Computed values

## Ba8Cu3Au3Zn2 in Fmm2, No. 42
LDA results
remark: doubtful: it includes the strain energy of another functional's geometry
formation energy: -0.29 eV/atom

## Sr2MnPt7P3 in F222, No. 22, Sb-on-P substitution (Sb(P)) (4-fold site), 1 of 6 replaced
r²SCAN results
substitution energy: 1.27 eV